{"formula": "RbNa2TeH", "sg": "P4/mmm, No. 123", "xc": "HSE", "density [g/cm³]": 3.194, "mean distance to the nearest neighbour [Å]": 2.759, "lattice constant a [Å]": 5.050, "lattice constant c [Å]": 5.303, "mean distance from the Na site to its 2 nearest neighbours [Å]": 2.525}
{"formula": "intermetallic NiSn", "sg": "P63/mmc, No. 194", "xc": "WC", "remark": "without LO-TO splitting", "top optical phonon [cm⁻¹]": 256}
{"formula": "intermetallic TiRuPt", "sg": "P63/mmc, No. 194", "xc": "DFT-LDA", "volume [Å³ per atom]": 14}
{"formula": "In2Bi2Se5", "sg": "P-3m1", "xc": "r2SCAN+D3(BJ)", "lattice constant a [Å]": 4.148, "lattice constant c [Å]": 16.37, "density [g/cm³]": 7.098, "mean distance to the nearest neighbour [Å]": 2.875}
{"formula": "intermetallic CaYPdAg", "sg": "F-43m, No. 216", "xc": "rev-vdW-DF2", "density of states within about 0.2 eV of the Fermi level [states/eV per atom]": 0.634, "mean Fermi velocity [10⁵ m/s]": 6.264}
{"formula": "iron niobium fluoride (FeNbF6)", "sg": "Fm-3m, No. 225", "case": "+1% biaxial strain in the (001) plane", "xc": "PET-OMat-S (machine-learned potential)", "remark": "without LO-TO splitting", "top optical phonon [cm⁻¹]": 613}
{"formula": "ordered Ga0.5Al0.5O", "sg": "R-3m, No. 166", "case": "-1.2% uniaxial strain along [1-100]", "xc": "AM05", "density of states within about 0.2 eV of the Fermi level [states/eV per atom]": 0.019, "energy relative to the unstrained cell [meV/atom]": 1.579, "uniaxial stress, positive in tension [GPa]": -3.813}
{"formula": "NaGaGeO4", "sg": "I-4", "xc": "SCAN+rVV10", "volume [Å³ per atom]": 14}